Calculated properties

Within DFT (PBE), the (010) surface of WGeSi (Cmcm) (8.1 Å film) is found to have a mean nearest-neighbour distance of 2.594 angstrom, a slab thickness between the outermost nuclei of 7.198 angstrom and a shortest interatomic distance of 2.487 angstrom.

Within DFT (PBE), a trigonal tellurium(0001) slab (d_slab = 9.9 Å) (remark: doubtful) is found to have a mean nearest-neighbour distance of 2.832 angstrom and a shortest interatomic distance of 2.754 angstrom.

Within PBE+D3(BJ), an ultrathin sheet of V2CO2 (I-4m2, No. 119) (1 ML) is found to have a mean nearest-neighbour distance of 1.819 angstrom, a distance between the outermost atomic planes of 4.215 angstrom and a lattice constant a of 3.078 angstrom.

an AlBN2(010) slab (Pmc21, No. 26) (d_slab = 20.1 Å) was studied in DFT (PBEsol), where its mean nearest-neighbour distance equals 1.657 angstrom, its slab thickness between the outermost nuclei equals 18.22 angstrom and its shortest interatomic distance equals 1.554 angstrom.